Calculated properties

[PBEsol] NaBiTi2O6 (Pm): formation energy = -2.49 eV per atom
[r²SCAN+D4] Al2GeSe3Br2 (P-3m1, no. 164): formation energy = -0.90 eV per atom
[HSE06+D3] LiPS2 (C2/c, no. 15): formation energy = -0.77 eV per atom
[r2SCAN] lithium platinum hydride Li2PtH3 (Immm, no. 71): formation energy = -0.49 eV per atom
[rev-vdW-DF2] potassium magnesium hydride K2MgH4 (I4/mmm, no. 139): formation energy = -0.33 eV per atom
[r2SCAN] GaSn2Br4Cl (I4/mcm, no. 140): formation energy = -0.80 eV per atom
[r2SCAN] Y3Ru6Sn5 intermetallic (Immm, no. 71): formation energy = -0.37 eV per atom
[PBEsol] zirconium nickel phosphide ZrNi2P2 (I4/mmm, no. 139): formation energy = -0.97 eV per atom
[r2SCAN] LaBi2O4I (P4/mmm, no. 123): formation energy = -2.05 eV per atom
[r²SCAN+rVV10] Hf3InN (Cmcm): formation energy = -1.01 eV per atom
[r2SCAN] Ni3In2Pb intermetallic (P6/mmm, no. 191): formation energy = -0.13 eV per atom
[PBE] calcium lanthanum germanide Ca3La2Ge3 (P6_3/mcm, no. 193): formation energy = -0.68 eV per atom
[r²SCAN+rVV10] sodium aluminum selenide NaAlSe2 (I4/mcm, no. 140): formation energy = -1.20 eV per atom
[r²SCAN+U] lithium iron chromium oxide Li2FeCrO4 (R-3m, no. 166): formation energy = -2.16 eV per atom
[PBEsol] Li2SO4 (I-42m, no. 121): formation energy = -1.97 eV per atom; vs measured: Li2SO4 (II, P21/c): formation enthalpy -1434.4 kJ/mol
[HSE06] rutile (TiO2): formation energy = -3.18 eV per atom; vs measured: formation enthalpy -944 kJ/mol (rutile, 298 K)